DFT results

CsRbNaYCl6 in F-43m by SevenNet-0 (machine-learned potential) → Debye temperature (elastic) 181.7 K
CrIr5 in No. 123, (110) face, film thickness 5.7 Å by r2SCAN+rVV10 → work function Φ 5.3 eV
Sc4CoPd2Zn in No. 166, (10-10) face, film thickness 5.3 Å by r2SCAN → surface energy σ 1.5 J/m^2
MgCoB in No. 129 by r2SCAN → unit cell dimension a 3.497 angstrom, c-axis lattice parameter 5.665 angstrom
LaCu2Au in No. 63 by optB86b-vdW (remark: doubtful: it includes the strain energy of another functional's geometry) → formation energy from the elements -0.3 eV per atom
Mo3PtSe3STe4 in No. 8 by HSE06 (remark: doubtful: it includes the strain energy of another functional's geometry) → formation energy from the elements -0.5 eV per atom
U2PtC2 in I4/mmm, La substituting for U, 1 in 10 by r2SCAN → near-Fermi-level density of states (DOS, window half-width ≈ 0.4 eV) 0.960 states/eV per atom, spin polarisation near the Fermi level 60.30 %, total magnetization of the cell 13.08 μ_B, largest local spin magnetic moment μ_spin 1.592 μ_B
MnRh4AuGa2 in No. 123, neutral missing Au atom (V_Au), 32-atom supercell by PBEsol → near-Fermi-level density of states (DOS, window half-width ≈ 0.4 eV) 0.733 states/eV per atom, spin polarisation near the Fermi level 32.06 %, total magnetization of the cell 10.75 μ_B, largest local spin magnetic moment μ_spin 2.866 μ_B